Calculated properties

vapor-phase conversion of Mo(C6H6)(CO)2 into MoH(C6H6)(CH3O)(CO)2 via CH3OH oxidative addition; transition-state theory with Eckart tunneling on ωB97M-V//ωB97X-D3(BJ) (remark: this method missed its lab check on rates; may be far slower at low pressure); log10 of the rate constant in cm³ molecule⁻¹ s⁻¹ (100 °C, high-pressure limit): -18.5; log10 of the rate constant in cm³ molecule⁻¹ s⁻¹ (200 °C, high-pressure limit): -17.7; log10 of the rate constant in cm³ molecule⁻¹ s⁻¹ (300 °C, high-pressure limit): -17.1; log10 of the rate constant in cm³ molecule⁻¹ s⁻¹ (400 °C, high-pressure limit): -16.6